[r2SCAN+rVV10] Ca2AtBr3 (R-3m): average Bader volume per Ca atom = 14.0 Å3, average Bader volume per At atom = 56.2 Å3, average Bader volume per Br atom = 42.2 Å3
[DFT-r2SCAN] CaHf(PO4)2 (C2/m): average Bader volume per Ca atom = 12.7 Å3, average Bader volume per Hf atom = 9.9 Å3, average Bader volume per P atom = 2.8 Å3, average Bader volume per O atom = 15.9 Å3
[DFT-r2SCAN] AcZrAsO2 (Cmcm): average Bader volume per Ac atom = 21.5 Å3, average Bader volume per Zr atom = 12.6 Å3, average Bader volume per As atom = 29.4 Å3, average Bader volume per O atom = 14.1 Å3
[DFT-r2SCAN] NdCdPO (R-3m): average Bader volume per Nd atom = 18.3 Å3, average Bader volume per Cd atom = 19.0 Å3, average Bader volume per P atom = 25.8 Å3, average Bader volume per O atom = 15.7 Å3